Calculated properties

## TaPbS2 (No. 194)
revPBE results
remark: doubtful
N(E) within ~0.4 eV of E_F: 0.307 states/eV per atom